Computed values

DD-r2SCAN gives C incorporated on the Si sublattice next to Cu at an interstitial site in quartz (SiO2) (P3221, No. 154) (minimum-energy configuration at every charge state) (remark: the supercell may bias an open shell's anisotropy; not checked against measurements) a gradient of formation energy against tensile biaxial strain, (001) plane, charge +2, p-type limit (EF at VBM) of 34 meV/%, a lowest slope of formation energy vs. tensile strain among defect orientations, uniaxial stress along [100], charge +2, Fermi level at the valence band maximum of -10 meV/% and a strain coefficient of the formation energy (tension positive) for uniaxial loading along [100] with free lateral relaxation, most positive over orientations, charge +2, Fermi level at EV of 38 meV/%.
LAK on r2SCAN geometries gives an H atom (neighbours Zn at 1.63 Å (which has 2 O), In at 1.97 Å (5 O); nearest O at 2.86 and 2.88 Å) at an O vacancy holding one H (charge 0; as H on metal; the missing O was bonded to 2 In and 1 Zn; nearest metals Zn at 1.7 Å, In at 2.3 Å, In at 2.4 Å, Ga at 3.2 Å and Ga at 3.7 Å) in a-InGaZnO4 at a low density of 4.75 g/cm³ (remark: not checked against measurements; a learned potential made the glass; this form is never the stable one in HSE06) an isotropic ¹H HFCC of 92 MHz, a ¹H hyperfine coupling tensor principal component (smallest in magnitude) of 87.0 MHz, an A_mid(¹H) (hyperfine principal value of intermediate magnitude) of 88.0 MHz and a largest-magnitude eigenvalue of the ¹H hyperfine matrix of 100 MHz.